DFT results

gaseous Cr(thd)3 (thd: 2,2,6,6-tetramethyl-3,5-heptanedionato) was studied in ωB97M-V//PBE0-D3(BJ), where its ground-state spin multiplicity, M = 2S + 1 equals 4.
gaseous IrO3⁺ (cation of: iridium trioxide) was studied in ωB97M-V//ωB97X-D3(BJ), where its spin multiplicity of the lowest electronic state equals 1.
gaseous InF was studied in ωB97M-V//PBE0-D3(BJ), where its ground-state spin multiplicity, M = 2S + 1 equals 1.
gaseous PdOF⁺ (cation of: fluorooxopalladium) was studied in ωB97M-V//ωB97X-D3(BJ), where its spin multiplicity of the lowest electronic state equals 3.
gaseous TaCl3(OtBu)⁻ (anion of: (tert-butoxo)trichlorotantalum) was studied in ωB97M-V//ωB97X-D3(BJ) (remark: spin-contaminated), where its spin multiplicity of the lowest electronic state equals 1.
Within ωB97M-V//ωB97X-D3(BJ), gaseous TeOBr⁺ (cation of: bromooxotellurium) is found to have a spin multiplicity of the lowest electronic state of 1.
Within ωB97M-V//ωB97X-D3(BJ), gaseous FeBr(CO)⁻ (anion of: bromo(carbonyl)iron) (remark: spin-contaminated) is found to have a spin multiplicity of the lowest electronic state of 3.
Within ωB97M-V//ωB97X-D3(BJ), gaseous RuF6 (name: ruthenium hexafluoride) is found to have a spin multiplicity of the lowest electronic state of 3.
Within ωB97M-V//ωB97X-D3(BJ), gaseous OsO2F2 (name: difluorodioxoosmium) is found to have a spin multiplicity of the lowest electronic state of 1.
gaseous AlH2(AsH3)⁻ (anion of: (arsine)dihydridoaluminium) was studied in ωB97M-V//ωB97X-D3(BJ), where its spin multiplicity of the lowest electronic state equals 1.
Within ωB97M-V//ωB97X-D3(BJ), gaseous AlMe(NEt2)⁺ (cation of: (diethylamido)(methyl)aluminium) is found to have a spin multiplicity of the lowest electronic state of 1.
Within ωB97M-V//ωB97X-D3(BJ), gaseous PH⁺ (cation of: phosphorus monohydride) is found to have a spin multiplicity of the lowest electronic state of 2.
Within ωB97M-V//PBE0-D3(BJ), gaseous In(thd) (thd: 2,2,6,6-tetramethyl-3,5-heptanedionato) is found to have a ground-state spin multiplicity, M = 2S + 1 of 1.
gaseous MoOBr2 was studied in ωB97M-V//ωB97X-D3(BJ), where its spin multiplicity M of the ground electronic state equals 3.
Within ωB97M-V//ωB97X-D3(BJ), gaseous ICl2⁺ (cation of: iodine dichloride) is found to have a spin multiplicity of the lowest electronic state of 1.
Within ωB97M-V//ωB97X-D3(BJ), gaseous Os(OH)2 (name: dihydroxoosmium) (remark: a ground state's spin is unsure) is found to have a spin multiplicity of the lowest electronic state of 3.
Within ωB97M-V//ωB97X-D3(BJ), gaseous CuCp(OH)⁻ (rearranged, anion of: (cyclopentadienyl)(hydroxo)copper) is found to have a spin multiplicity of the lowest electronic state of 1.
gaseous Ru(NMe2)⁻ (anion of: (dimethylamido)ruthenium) was studied in ωB97M-V//ωB97X-D3(BJ) (remark: spin-contaminated), where its spin multiplicity of the lowest electronic state equals 3.
gaseous MoCl3(NEt2)⁻ (anion of: trichloro(diethylamido)molybdenum) was studied in ωB97M-V//ωB97X-D3(BJ), where its spin multiplicity of the lowest electronic state equals 4.
gaseous AlCl(OSiMe3)⁺ (rearranged, cation of: chloro(trimethylsiloxo)aluminium) was studied in ωB97M-V//ωB97X-D3(BJ), where its spin multiplicity of the lowest electronic state equals 1.
Within ωB97M-V//PBE0-D3(BJ), gaseous W(CO)5(PH3) is found to have a ground-state spin multiplicity, M = 2S + 1 of 1.
gaseous Mo(C2H4)⁺ (cation of: (ethylene)molybdenum) was studied in ωB97M-V//ωB97X-D3(BJ), where its spin multiplicity of the lowest electronic state equals 6.
Within ωB97M-V//ωB97X-D3(BJ), gaseous TaO (name: tantalum monoxide) is found to have a spin multiplicity of the lowest electronic state of 2.
gaseous MoMe3 (name: trimethylmolybdenum) was studied in ωB97M-V//ωB97X-D3(BJ), where its spin multiplicity of the lowest electronic state equals 4.
gaseous Rh(acac)3⁺ (cation of: tris(acetylacetonato)rhodium) was studied in ωB97M-V//ωB97X-D3(BJ), where its spin multiplicity of the lowest electronic state equals 2.
Within ωB97M-V//ωB97X-D3(BJ), gaseous SeO2F⁺ (rearranged, cation of: fluorodioxoselenium) is found to have a spin multiplicity of the lowest electronic state of 1.
Within ωB97M-V//PBE0-D3(BJ), gaseous Mo(CH2CHCHCH2)3 is found to have a spin multiplicity (2S + 1) of the lowest-energy spin state of 1.
Within ωB97M-V//PBE0-D3(BJ), gaseous RuI (remark: spin-orbit coupling is treated only roughly) is found to have a ground-state spin multiplicity, M = 2S + 1 of 4.
gaseous TaI4 was studied in ωB97M-V//PBE0-D3(BJ), where its ground-state spin multiplicity, M = 2S + 1 equals 2.
Within ωB97M-V//ωB97X-D3(BJ), gaseous ZrO⁻ (anion of: zirconium monoxide) is found to have a spin multiplicity of the lowest electronic state of 2.
gaseous PtHF5 was studied in ωB97M-V//ωB97X-D3(BJ) (remark: a species has a lower, rearranged form), where its spin multiplicity M of the ground electronic state equals 3.
gaseous NiH(EtCp) was studied in ωB97M-V//ωB97X-D3(BJ), where its spin multiplicity M of the ground electronic state equals 3.